Within r2SCAN+rVV10, the reaction AsH3(g) → AsH2* + H* (dissociative adsorption) at the two atoms of one dimer (bare Ge and bare Ge) on clean Si(001)-(2×1) surface with Ge as the topmost atomic layer (A = 2.36 nm² per surface cell) is found to have a transition-state interatomic distance of the As–Ge bond made in the reaction of 2.47 angstrom, a transition-state interatomic distance of the H–Ge bond made in the reaction of 2.02 angstrom, a TS bond length of the As–H bond that is cleaved of 1.69 angstrom and a lower bound on the magnitude of the imaginary frequency at the transition state of 861 cm-1.